First-principles data

[DFT-HSE06] CoGe2 (Cmce): density of states within about 0.4 eV of the Fermi energy = 0.261 states/eV per atom